Simulation summary

HSE06 gives CdSiF6 (R-3) (-1% biaxial strain in the (10-10) plane) a lowest optical phonon at the zone centre (negative if imaginary) of 91.74 cm⁻¹.
LDA predicts that B2PSb (R3m) (uniaxial strain ε = +2% along [11-20]) has a lowest optical phonon at the zone centre (negative if imaginary) of 86.31 cm⁻¹.
r2SCAN predicts that ScAgSe2 (P-421m) has a lowest optical phonon at the zone centre (negative if imaginary) of 39.33 cm⁻¹, a mean lattice thermal conductivity at 300 K of 1.441 W/(m K), a lattice thermal conductivity across the c axis at 300 K of 1.329 W/(m K), a lattice thermal conductivity along the c axis at 300 K of 1.663 W/(m K) and a mean lattice thermal conductivity at 300 K with a single isotope of each element of 1.445 W/(m K).
r2SCAN gives wurtzite manganous oxide (remark: not the ground state) a lowest optical phonon at the zone centre (negative if imaginary) of 98.44 cm⁻¹.
PBEsol gives Rb4SSe (P4/mmm) a lowest optical phonon at the zone centre (negative if imaginary) of 48.10 cm⁻¹, a mean electronic relative permittivity of 3.342, a long-wavelength refractive index (mean over directions) of 1.828 and a birefringence (extraordinary less ordinary index) of 0.001.
r2SCAN gives D022 tantalum trialuminide (+1% isotropic strain within the (001) plane) a lowest optical phonon at the zone centre (negative if imaginary) of 162.7 cm⁻¹.
PBEsol gives Ti4PSb3 (Cmmm) a lowest optical phonon at the zone centre (negative if imaginary) of 33.19 cm⁻¹.
PBEsol gives Co4Ni (Immm) a lowest optical phonon at the zone centre (negative if imaginary) of 122.6 cm⁻¹.